Simulation summary

We ran RPBE on r2SCAN+rVV10 geometries on a short-circuited Pt(111)/Hf0.5Zr0.5O2(111)/Pt(111) capacitor with the film in the ferroelectric Pca2_1 phase (6 cation planes thick, ordered alloy, fcc Pt strained to fit the film, abrupt single-domain model, polarization counted from cubic fluorite, with 1/2 O removed for each outermost cation at its top interface, polarized toward the top interface) (remark: not checked against measurements; an electrode reconstructed) and found that its electric field in the film perpendicular to the interfaces (positive in the polarisation direction) is -1.4 MV/cm.
We ran TASK on r2SCAN+rVV10 geometries on the short-circuited Mo(110)/Pca2_1-Hf0.5Zr0.5O2(001)/Mo(110) heterostructure (t = 8 cation layers, ordered alloy, bcc Mo strained to film, monodomain, abrupt interfaces, P = 0 for cubic fluorite, +1/2 O per outermost cation at top interface, P down (away from top)) (remark: not checked against measurements) and found that its electric field in the film perpendicular to the interfaces (positive in the polarisation direction) is 0.7 MV/cm.
When the MoSi2(001)/Pca2_1-HfO2(001)/MoSi2(001) junction in short circuit with Si termination of both electrodes (8 cation planes thick, tetragonal MoSi2 strained to fit the film, abrupt single-domain model, polarization counted from cubic fluorite) is calculated with LDA on r2SCAN+rVV10 geometries (remark: not checked against measurements), the electric field in the film perpendicular to the interfaces (positive in the polarisation direction) is 5.1 MV/cm.
When a shorted capacitor of wurtzite ZnO (0001) between W(110) electrodes (8 cation planes thick, bcc W strained to fit the film, single domain) is calculated with PBEsol on r2SCAN+rVV10 geometries (remark: not checked against measurements; an interface reacted; sensitive to the k-mesh; a band edge is near the Fermi level in r2SCAN+rVV10, so carriers may spill into the film), the electric field in the film perpendicular to the interfaces (positive in the polarisation direction) is 0.9 MV/cm.
We ran RPBE on r2SCAN+rVV10 geometries on a polar Pca2_1 Hf0.5Zr0.5O2(001) slab between the N faces of two TiN(111) electrodes shorted together (thickness 8 cation planes, ordered alloy, NaCl-type TiN strained to the film, abrupt single-domain model, cubic fluorite as the polarization reference, top interface with 1/2 additional O per outermost cation, polarization down (away from the top)) (remark: not checked against measurements; an electrode reconstructed) and found that its electric field in the film perpendicular to the interfaces (positive in the polarisation direction) is 6.9 MV/cm.
When a shorted MIM capacitor with a wurtzite Al0.67Sc0.33N(0001) dielectric and Au(001) electrodes (8-cation-layer monodomain film, zigzag-chain ordering of the minority cation, abrupt interfaces, face-centered cubic gold strained to match) is calculated with PBEsol on r2SCAN+rVV10 geometries (remark: not checked against measurements), the electric field in the film perpendicular to the interfaces (positive in the polarisation direction) is -3.2 MV/cm.
We ran TASK on r2SCAN+rVV10 geometries on a short-circuited Rh(111)/Hf0.5Zr0.5O2(111)/Rh(111) capacitor with the film in the ferroelectric Pca2_1 phase (6 cation planes thick, ordered alloy, fcc Rh strained to fit the film, abrupt single-domain model, polarization counted from cubic fluorite, with 1 O added for each outermost cation at its top interface, polarized away from the top interface) (remark: not checked against measurements) and found that its electric field in the film perpendicular to the interfaces (positive in the polarisation direction) is -5.3 MV/cm.
When a shorted capacitor of polar (Pca21) Hf0.5Zr0.5O2 (001) between Ta-ended TaN(111) electrodes (8 cation planes thick, ordered alloy, rock-salt TaN strained to fit the film, abrupt single-domain model, polarization counted from cubic fluorite, with 1/2 O removed and 1/2 N added for each outermost cation at its top interface, polarized toward the top interface) is calculated with LDA on r2SCAN+rVV10 geometries (remark: not checked against measurements; an electrode reconstructed; a band edge is near the Fermi level in r2SCAN+rVV10, so carriers may spill into the film), the electric field in the film perpendicular to the interfaces (positive in the polarisation direction) is -3.1 MV/cm.
We ran LDA on r2SCAN+rVV10 geometries on a short-circuited Ir(111)/Hf0.5Zr0.5O2(111)/Ir(111) capacitor with the film in the ferroelectric Pca2_1 phase (6 cation planes thick, ordered alloy, fcc Ir strained to fit the film, abrupt single-domain model, polarization counted from cubic fluorite, with 1 O added for each outermost cation at its top interface, polarized toward the top interface) (remark: not checked against measurements) and found that its electric field in the film perpendicular to the interfaces (positive in the polarisation direction) is 5.6 MV/cm.
When the Fe(001)/P4mm-PbTiO3(001)/Fe(001) junction in short circuit (17 cation layers, TiO2-terminated, bcc Fe strained to match the film, abrupt interfaces, single domain) is calculated with LDA on r2SCAN+rVV10 geometries (remark: not checked against measurements; carriers spilled into the film in r2SCAN+rVV10, so barriers and fields reflect a pinned band edge, not the interface), the electric field in the film perpendicular to the interfaces (positive in the polarisation direction) is -1.5 MV/cm.
When an O-terminated RuO2(100) / Hf0.5Zr0.5O2 (001) (monoclinic, space group P21/c) / O-terminated RuO2(100) capacitor with shorted electrodes (8 cation planes thick, ordered alloy, clamped to the polar phase's lattice, twofold axis a along the polar phase's long axis, rutile RuO2 strained to fit the film, abrupt single-domain model) is calculated with TASK on r2SCAN+rVV10 geometries (remark: not checked against measurements), the magnitude of the film's internal electric field along the surface normal is 0.0 MV/cm.
We ran LDA on r2SCAN+rVV10 geometries on the short-circuited W(110)/Pca2_1-ZrO2(001)/W(110) heterostructure (8 cation planes (abrupt, single domain), bcc tungsten strained to the film, P with respect to cubic fluorite, 1/2 O vacancy and 1/2 F addition per outermost cation at the top interface, P pointing toward the top interface) (remark: not checked against measurements) and found that its electric field in the film perpendicular to the interfaces (positive in the polarisation direction) is -0.3 MV/cm.